First-principles data

r²SCAN gives TaIrCuGa [F-43m, cubic] a density of states effective mass for electrons of 3.7 m₀, a conduction band effective density of states Nc at 300 K of 1.8e+20 cm^-3, a gap to the next-higher conduction band of 0.04 eV, an effective mass of a hole (m*h) of 0.95 m₀, a valence band DOS mass of 5.1 m₀ and an effective density of states in the valence band at 300 K of 2.9e+20 cm^-3. r2SCAN+rVV10 predicts that Sr3MgBr8 [C222, orthorhombic] has a density of states effective mass for electrons of 0.42 m₀, a conduction band effective density of states Nc at 300 K of 6.8e+18 cm^-3, a gap to the next-higher conduction band of 0.56 eV, an effective mass of a hole (m*h) of 3.3 m₀, a valence band DOS mass of 4.7 m₀ and an effective density of states in the valence band at 300 K of 2.6e+20 cm^-3. r²SCAN gives TiFeRuGe [F-43m, cubic] a density of states effective mass for electrons of 8.2 m₀, a conduction band effective density of states Nc at 300 K of 5.9e+20 cm^-3, a gap to the next-higher conduction band of 0.00 eV, an effective mass of a hole (m*h) of 0.31 m₀, a valence band DOS mass of 0.66 m₀ and an effective density of states in the valence band at 300 K of 1.3e+19 cm^-3. r²SCAN predicts that Na2LiRhCl6 [R3] has a density of states effective mass for electrons of 18 m₀, a conduction band effective density of states Nc at 300 K of 1.9e+21 cm^-3, a gap to the next-higher conduction band of 0.02 eV, an effective mass of a hole (m*h) of 7.0 m₀, a valence band DOS mass of 17 m₀ and an effective density of states in the valence band at 300 K of 1.7e+21 cm^-3. r²SCAN predicts that SrPb(CN2)Cl2 [Cm, monoclinic] has a density of states effective mass for electrons of 1.3 m₀, a conduction band effective density of states Nc at 300 K of 3.9e+19 cm^-3, a gap to the next-higher conduction band of 0.85 eV, an effective mass of a hole (m*h) of 1.3 m₀, a valence band DOS mass of 2.6 m₀ and an effective density of states in the valence band at 300 K of 1.1e+20 cm^-3. r2SCAN+rVV10 gives SrInPuBr6 [P-31c, trigonal] a density of states effective mass for electrons of 14 m₀, a conduction band effective density of states Nc at 300 K of 1.4e+21 cm^-3, an energy difference from the first conduction band to the next with the same spin of 0.00 eV, an energy separation to the opposite-spin conduction band minimum of 1.65 eV, a valence band DOS mass of 19 m₀ and an effective density of states in the valence band at 300 K of 2.1e+21 cm^-3. r2SCAN+rVV10 gives LiAlBr4 [P-42c, tetragonal] a density of states effective mass for electrons of 0.41 m₀, a conduction band effective density of states Nc at 300 K of 6.6e+18 cm^-3, a gap to the next-higher conduction band of 0.74 eV, an effective mass of a hole (m*h) of 2.8 m₀, a valence band DOS mass of 2.5 m₀ and an effective density of states in the valence band at 300 K of 1e+20 cm^-3. r2SCAN+rVV10 gives K2Cd3Br8 [C2/m, monoclinic] a density of states effective mass for electrons of 0.38 m₀, a conduction band effective density of states Nc at 300 K of 5.9e+18 cm^-3, a gap to the next-higher conduction band of 0.95 eV, an effective mass of a hole (m*h) of 5.9 m₀, a valence band DOS mass of 12 m₀ and an effective density of states in the valence band at 300 K of 1e+21 cm^-3. r²SCAN gives Cs2TiO2S [Cmcm, orthorhombic] a density of states effective mass for electrons of 1.2 m₀, a conduction band effective density of states Nc at 300 K of 3.4e+19 cm^-3, a gap to the next-higher conduction band of 0.09 eV, an effective mass of a hole (m*h) of 1.5 m₀, a valence band DOS mass of 1.6 m₀ and an effective density of states in the valence band at 300 K of 5.1e+19 cm^-3. r²SCAN gives AgH3F4 [R-3c, rhombohedral] a density of states effective mass for electrons of 0.57 m₀, a conduction band effective density of states Nc at 300 K of 1.1e+19 cm^-3, a gap to the next-higher conduction band of 3.44 eV, an effective mass of a hole (m*h) of 5.7 m₀, a valence band DOS mass of 19 m₀ and an effective density of states in the valence band at 300 K of 2.1e+21 cm^-3. r2SCAN+rVV10 predicts that C8H22N2O7 [P21, monoclinic] has a density of states effective mass for electrons of 9.2 m₀, a conduction band effective density of states Nc at 300 K of 7.1e+20 cm^-3, a gap to the next-higher conduction band of 0.00 eV, an effective mass of a hole (m*h) of 18 m₀, a valence band DOS mass of 16 m₀ and an effective density of states in the valence band at 300 K of 1.6e+21 cm^-3. r2SCAN+U gives CrO(PO4) [Cc, monoclinic] a density of states effective mass for electrons of 18 m₀, a conduction band effective density of states Nc at 300 K of 1.9e+21 cm^-3, an energy difference from the first conduction band to the next with the same spin of 0.00 eV, an effective mass of a hole (m*h) of 4.5 m₀, a valence band DOS mass of 4.3 m₀ and an effective density of states in the valence band at 300 K of 2.2e+20 cm^-3. r2SCAN+rVV10 gives Li2YNpCl8 [P2/m] a density of states effective mass for electrons of 11 m₀, a conduction band effective density of states Nc at 300 K of 9.6e+20 cm^-3, an energy difference from the first conduction band to the next with the same spin of 0.01 eV, an energy separation to the opposite-spin conduction band minimum of 0.38 eV, an effective mass of a hole (m*h) of 5.4 m₀ and a valence band DOS mass of 6.6 m₀. r2SCAN+rVV10 predicts that BaLaSb2Te6 [P21/c] has a density of states effective mass for electrons of 0.94 m₀, a conduction band effective density of states Nc at 300 K of 2.3e+19 cm^-3, a gap to the next-higher conduction band of 0.00 eV, an effective mass of a hole (m*h) of 0.39 m₀, a valence band DOS mass of 1.5 m₀ and an effective density of states in the valence band at 300 K of 4.6e+19 cm^-3. r²SCAN gives Ca3BiO3Cl3 [Pnma] a density of states effective mass for electrons of 11 m₀, a conduction band effective density of states Nc at 300 K of 9.3e+20 cm^-3, a gap to the next-higher conduction band of 0.00 eV, an effective mass of a hole (m*h) of 7.4 m₀, a valence band DOS mass of 7.2 m₀ and an effective density of states in the valence band at 300 K of 4.8e+20 cm^-3. r2SCAN+U predicts that ThU4O10 [C2, monoclinic] has a density of states effective mass for electrons of 13 m₀, a conduction band effective density of states Nc at 300 K of 1.2e+21 cm^-3, an energy difference from the first conduction band to the next with the same spin of 0.00 eV, an energy separation to the opposite-spin conduction band minimum of 0.61 eV, an effective mass of a hole (m*h) of 6.6 m₀ and a valence band DOS mass of 3.9 m₀. r²SCAN gives Tl3Bi(AsO4)2 [P-3m1, trigonal] a density of states effective mass for electrons of 0.61 m₀, a conduction band effective density of states Nc at 300 K of 1.2e+19 cm^-3, a gap to the next-higher conduction band of 1.56 eV, an effective mass of a hole (m*h) of 1.2 m₀, a valence band DOS mass of 3.4 m₀ and an effective density of states in the valence band at 300 K of 1.5e+20 cm^-3. r2SCAN+rVV10 gives KLiThS3 [Cmcm, orthorhombic] a density of states effective mass for electrons of 1.0 m₀, a conduction band effective density of states Nc at 300 K of 2.5e+19 cm^-3, a gap to the next-higher conduction band of 0.22 eV, an effective mass of a hole (m*h) of 1.9 m₀, a valence band DOS mass of 5.6 m₀ and an effective density of states in the valence band at 300 K of 3.3e+20 cm^-3. r2SCAN+U predicts that Mn3V2Si3O12 [P-1] has a density of states effective mass for electrons of 6.7 m₀, a conduction band effective density of states Nc at 300 K of 4.3e+20 cm^-3, an energy difference from the first conduction band to the next with the same spin of 0.00 eV, an energy separation to the opposite-spin conduction band minimum of 1.28 eV, an effective mass of a hole (m*h) of 6.2 m₀ and a valence band DOS mass of 2.9 m₀. r²SCAN predicts that Zn2SnO4 [Cmmm, orthorhombic] has a density of states effective mass for electrons of 0.21 m₀, a conduction band effective density of states Nc at 300 K of 2.4e+18 cm^-3, a gap to the next-higher conduction band of 4.58 eV, an effective mass of a hole (m*h) of 2.6 m₀, a valence band DOS mass of 7.7 m₀ and an effective density of states in the valence band at 300 K of 5.3e+20 cm^-3. r²SCAN predicts that ErBiO4 [C2/c] has a density of states effective mass for electrons of 0.34 m₀, a conduction band effective density of states Nc at 300 K of 4.9e+18 cm^-3, a gap to the next-higher conduction band of 1.41 eV, an effective mass of a hole (m*h) of 3.5 m₀, a valence band DOS mass of 3.4 m₀ and an effective density of states in the valence band at 300 K of 1.6e+20 cm^-3. r2SCAN+U predicts that Ba2V2F11 [P32, trigonal] has a density of states effective mass for electrons of 22 m₀, a conduction band effective density of states Nc at 300 K of 2.5e+21 cm^-3, an energy difference from the first conduction band to the next with the same spin of 0.00 eV, an energy separation to the opposite-spin conduction band minimum of 0.90 eV, a valence band DOS mass of 15 m₀ and an effective density of states in the valence band at 300 K of 1.5e+21 cm^-3. r2SCAN+rVV10 gives α-PdCl2 [Pnnm] a density of states effective mass for electrons of 2.2 m₀, a conduction band effective density of states Nc at 300 K of 8e+19 cm^-3, a gap to the next-higher conduction band of 0.33 eV, an effective mass of a hole (m*h) of 2.3 m₀, a valence band DOS mass of 3.3 m₀ and an effective density of states in the valence band at 300 K of 1.5e+20 cm^-3. r²SCAN gives ScNbCo2Bi2 [Pmn21, orthorhombic] a density of states effective mass for electrons of 2.8 m₀, a conduction band effective density of states Nc at 300 K of 1.2e+20 cm^-3, a gap to the next-higher conduction band of 0.00 eV, an effective mass of a hole (m*h) of 1.0 m₀, a valence band DOS mass of 1.7 m₀ and an effective density of states in the valence band at 300 K of 5.6e+19 cm^-3. r²SCAN predicts that Bi2InTaO7 [Imma] has a density of states effective mass for electrons of 0.58 m₀, a conduction band effective density of states Nc at 300 K of 1.1e+19 cm^-3, a gap to the next-higher conduction band of 0.75 eV, an effective mass of a hole (m*h) of 2.8 m₀, a valence band DOS mass of 3.6 m₀ and an effective density of states in the valence band at 300 K of 1.7e+20 cm^-3. r2SCAN+rVV10 predicts that C24H20N6O2 [P-1] has a density of states effective mass for electrons of 5.7 m₀, a conduction band effective density of states Nc at 300 K of 3.4e+20 cm^-3, a gap to the next-higher conduction band of 0.34 eV, a valence band DOS mass of 19 m₀, an effective density of states in the valence band at 300 K of 2.1e+21 cm^-3 and a ΔE(VB1–VB2) of 1.10 eV. r2SCAN+rVV10 predicts that Ba5Fe4S11 [Pmn21, orthorhombic] has a density of states effective mass for electrons of 7.1 m₀, a conduction band effective density of states Nc at 300 K of 4.7e+20 cm^-3, an energy difference from the first conduction band to the next with the same spin of 0.00 eV, an effective mass of a hole (m*h) of 2.0 m₀, a valence band DOS mass of 2.1 m₀ and an effective density of states in the valence band at 300 K of 7.5e+19 cm^-3. r²SCAN predicts that K2Li(NH2)3 [P42/m, tetragonal] has a density of states effective mass for electrons of 0.53 m₀, a conduction band effective density of states Nc at 300 K of 9.6e+18 cm^-3, a gap to the next-higher conduction band of 0.93 eV, an effective mass of a hole (m*h) of 17 m₀, a valence band DOS mass of 17 m₀ and an effective density of states in the valence band at 300 K of 1.8e+21 cm^-3. r2SCAN+rVV10 predicts that Ba2InSbSe5 [Cmc21, orthorhombic] has a density of states effective mass for electrons of 0.27 m₀, a conduction band effective density of states Nc at 300 K of 3.5e+18 cm^-3, a gap to the next-higher conduction band of 0.18 eV, an effective mass of a hole (m*h) of 0.68 m₀, a valence band DOS mass of 1.2 m₀ and an effective density of states in the valence band at 300 K of 3.4e+19 cm^-3. r2SCAN+rVV10 predicts that Rb3U2PuTe6 [C2/m, monoclinic] has a density of states effective mass for electrons of 6.9 m₀, a conduction band effective density of states Nc at 300 K of 4.6e+20 cm^-3, an energy difference from the first conduction band to the next with the same spin of 0.00 eV, a valence band DOS mass of 14 m₀, an effective density of states in the valence band at 300 K of 1.3e+21 cm^-3 and a valence-band separation Ev1 − Ev2 within the VBM spin channel of 0.00 eV. r2SCAN+rVV10 predicts that BaMgCdCl6 [P-31c, trigonal] has a density of states effective mass for electrons of 0.55 m₀, a conduction band effective density of states Nc at 300 K of 1e+19 cm^-3, a gap to the next-higher conduction band of 0.31 eV, an effective mass of a hole (m*h) of 8.9 m₀, a valence band DOS mass of 13 m₀ and an effective density of states in the valence band at 300 K of 1.1e+21 cm^-3. r2SCAN+rVV10 gives C6H6N4 [P21/c] a density of states effective mass for electrons of 4.1 m₀, a conduction band effective density of states Nc at 300 K of 2.1e+20 cm^-3, a gap to the next-higher conduction band of 0.15 eV, an effective mass of a hole (m*h) of 5.3 m₀, a valence band DOS mass of 6.5 m₀ and an effective density of states in the valence band at 300 K of 4.1e+20 cm^-3.